DFT results

Calculations on AuGeTe [No. 14] with r2SCAN+rVV10 yield a first-neighbor distance r(Au–Ge) of 2.52 Å and a first-neighbor distance r(Ge–Te) of 2.75 Å. With r2SCAN+rVV10, we obtain for LiReBr6 [No. 12] an atomic volume of 27.1 A^3/atom. Calculations on Mg2In6Sn [No. 2] with DFT (r2SCAN) yield an elastic constant C45 of 3.0 GPa, an elastic constant C46 of 1.0 GPa and an elastic constant C56 of -0.9 GPa. Calculations on La3RuPt [P21/c] with DFT (r2SCAN) yield an atomic volume of 28.3 A^3/atom. Calculations on CsRbFeI4 [No. 2] with r2SCAN+U+rVV10 yield a Weiss constant θ of -8.0 K. Calculations on Sr2CoPtO6 [No. 2] with r2SCAN+U yield a theoretical Eg^SOC of 0.00 eV. With r2SCAN+rVV10, we obtain for Cs2KInCl5 [No. 36] an atomic volume of 32.8 A^3/atom. With DFT (r2SCAN), we obtain for ZrCuAs2 [I4/mmm] a mean Bader charge on zirconium atoms of 1.65 e, a mean Bader charge on copper atoms of 0.10 e and a mean Bader charge on arsenic atoms of -0.88 e. Calculations on YNiGa [No. 62] with DFT (r2SCAN) yield an imaginary dielectric function ε2 (interband only) at 3 eV of 11 and an imaginary dielectric function ε2 (interband only) at 5 eV of 6.8. Calculations on NaPmS2 [No. 166] with DFT (r2SCAN) yield a m* of holes parallel to the (001) plane of 1.9 mₑ and a c-axis hole effective mass of 0.96 mₑ. Calculations on TiNb10 [C2/m] with DFT (r2SCAN) yield an elastic constant C44 of 31.7 GPa, an elastic constant C55 of 41.7 GPa, an elastic constant C66 of 39.1 GPa, an elastic constant C15 of 10.1 GPa, an elastic constant C25 of -20.5 GPa and an elastic constant C35 of 8.7 GPa. With hybrid DFT (HSE06), we obtain for KAgSe [P4/nmm] a theoretical band gap of 1.43 eV. Calculations on Ba2RuIrSi2 [P-4m2] with r2SCAN+rVV10 yield a ħω_p (intraband, unscreened) of 2.46 eV, a lowest bare plasma energy over all polarisations of 2.37 eV, a lowest plasmon energy ħω_pl of 10.77 eV, an opaque-surface solar absorptance α_sol of 58 %, a T_vis of a 10 nm film of 49 % and a spectral width of the hyperbolic regime of 0.00 eV. With r2SCAN+rVV10, we obtain for C26H14Cl2N2O4 [No. 2] a ∂Eg/∂p of 19.3 meV/GPa, a theoretical slope of Eg versus the natural logarithm of volume of -0.24 eV, a theoretical slope of the minimum direct gap vs. ln(V/V0) of -0.63 eV and a B of 12.6 GPa. Calculations on RuAu2Zn5 [I4/mmm] with DFT (r2SCAN) yield an elastic constant C11 of 191 GPa, an elastic constant C12 of 104 GPa, an elastic constant C13 of 123 GPa, an elastic constant C33 of 172 GPa, an elastic constant C44 of 69.0 GPa and an elastic constant C66 of 46.4 GPa. Calculations on La2MgNi2Al3 [Cm] with DFT (r2SCAN) yield an imaginary dielectric function ε2 (interband only) at 3 eV of 12 and an imaginary dielectric function ε2 (interband only) at 5 eV of 6.3.